First-principles data

With r²SCAN+rVV10, we obtain for Rh3AsSe7 (space group #146) a B0 of 98 GPa.
With GGA-PBEsol, we obtain for Ir3Si (space group #140) a B0 of 329 GPa.
With r²SCAN, we obtain for Heusler Ni2NbGa a B0 of 204 GPa.
With r²SCAN+rVV10, we obtain for CaGa4O7 (space group C2/c) a B0 of 115 GPa.
With r²SCAN+U, we obtain for Tm2MnGe4O12 (space group #67) a B0 of 136 GPa.
With r²SCAN, we obtain for Ba3In(BO3)3 (space group R-3) a B0 of 87 GPa.
With r²SCAN, we obtain for Pd5Ag2Sn (space group #139) a B0 of 151 GPa.
Calculations on AuHg8As15 (space group #8) with r²SCAN+rVV10 yield a B0 of 26 GPa.
Calculations on Bi3VO7 (space group #2) with r²SCAN yield a B0 of 36 GPa.
Calculations on Zr2Rh3Pd3 (space group Pmmm) with r²SCAN yield a B0 of 204 GPa.
Calculations on HfFeAl5 (space group #123) with r²SCAN yield a B0 of 111 GPa.
Calculations on Sr2ZnSi (space group #11) with r²SCAN yield a B0 of 35 GPa.
Calculations on Sr2Ta5O9 (space group #123) with r²SCAN+rVV10 yield a B0 of 218 GPa.
With r²SCAN+rVV10, we obtain for Ag2HgS2 (space group #12) a B0 of 31 GPa.
With r²SCAN, we obtain for Nb8Rh23Pt (space group #123) a B0 of 275 GPa.
With r²SCAN+rVV10, we obtain for Ba2PtSn6 (space group #164) a B0 of 38 GPa.
Calculations on Fe3GaGe2 (space group #191) with r²SCAN yield a B0 of 128 GPa.
Calculations on NdScSb (space group #139) with r²SCAN+rVV10 yield a B0 of 72 GPa.
Calculations on Sc3TlB (space group #221) with r²SCAN+rVV10 yield a B0 of 84 GPa.
With r²SCAN+rVV10, we obtain for lutetium oxysulfide (Lu2O2S) (space group #164) a B0 of 141 GPa.
With r²SCAN, we obtain for Ag8Cu8Hg7MnGe8S32 (space group I-4) a B0 of 69 GPa.
Calculations on Dy5Se4 (space group #166) with r²SCAN+rVV10 yield a B0 of 79 GPa.
Calculations on BaMnPF (space group #129) with r²SCAN+rVV10 yield a B0 of 60 GPa.
Calculations on strontium aluminum fluoride (SrAlF5) (space group #14) with r²SCAN yield a B0 of 72 GPa.